Simulation summary

A (110) film of MgIr4 (about 13 Å thick ({210} on the underlying cubic axes)) was studied in MS-PBEl, where its computed band gap equals 0.0 eV. Within HISS, a thin (001)-oriented layer of YAgS₂ (thickness: approx. 12 Å, indexing: ordered cell) is found to have an electron affinity of 3.1 eV. Within DFT-r2SCAN, a (110) film of Zr2MnRh (about 11 Å thick) is found to have a density of states within about 0.2 eV of the Fermi level of 0.729 states/eV per atom, a spin polarisation near the Fermi level of -27.27 % and a largest spin moment on one atom of 3.505 μB. Pt substituting for Ni (site 2 of 4) in Sc3Ni7P4 [C2/m] (1 in 14) was studied in DFT-r2SCAN, where its density of states within about 0.4 eV of the Fermi level equals 0.563 states/eV per atom. The (11-20) surface plane of trigonal CsRhSe₂ [P-3m1] (11.6-Å-thick slab) was studied in DFT-r2SCAN, where its surface energy equals 0.4 J/m2. trigonal HfZr₃Sb₂P₂ [P3m1] was studied in DFT-r2SCAN, where its elastic constant C33 equals 210.1 GPa, its elastic constant C44 equals 113.7 GPa, its Poisson's ratio (Hill average) equals 0.251, its longitudinal speed of sound in a polycrystal equals 5.426 km/s, its transverse speed of sound in a polycrystal equals 3.127 km/s and its elastic Debye temperature equals 374.0 K. Cu substituting for Zn in ZnO [P3m1] (1 in 18) was studied in DFT-r2SCAN, where its lattice constant a equals 3.236 Å, its lattice constant c equals 5.237 Å, its mean distance from the doped site to its 4 nearest neighbours equals 1.985 Å and its change in volume per atom equals -0.103 %. A substitutional strontium impurity at the lutetium site in fergusonite lutetium niobate (1 in every 4 substituted) was studied in MACE-MPA-0+D3(BJ) (machine-learned potential), where its substitution energy equals 3.8 eV. Within DFT-r2SCAN, monoclinic Ba₁₂Sr₁₀CaMg [C2/m] is found to have a formation energy of 0.0 eV/atom. Within DFT-r2SCAN, a neutral K vacancy in K2GeCl6 [I4/m] (36-atom cell) is found to have a mean outward shift of the defect site's first shell of neighbours of 0.052 Å and a largest shift of a host atom of 0.239 Å. A substitutional manganese impurity at the rhodium site in tetragonal ScRh₂CoB [P4/mmm] (1 in every 12 substituted) was studied in DFT-HSE06, where its density of states within about 0.4 eV of the Fermi level equals 0.223 states/eV per atom, its spin polarisation near the Fermi level equals 1.47 %, its net spin moment of the cell equals 10.58 μB and its largest spin moment on one atom equals 2.855 μB. Within DFT-HSE06, a substitutional sulfur impurity at the arsenic site in hexagonal SrAuAs [P6₃/mmc] (1 in every 8 substituted) is found to have a computed gap between filled and empty levels of 0.000 eV. Within DFT-PBEsol, a substitutional phosphorus impurity at the tin site in cubic tin dioxide [Pa-3] (1 in every 8 substituted) is found to have a substitution energy of 1.5 eV. orthorhombic Zr₂Ni₂GeSb [Fdd2] was studied in DFT-PBEsol, where its density of states within about 0.4 eV of the Fermi level equals 0.402 states/eV per atom. Within WC, the (001) surface plane of orthorhombic MoCo₂ [Cmcm] (4.1-Å-thick slab) is found to have a work function of 4.7 eV. Within r2SCAN+SOC, the (100) surface of SrMg2InGe [I4mm] (4.5 Å film) is found to have a work function of 3.1 eV.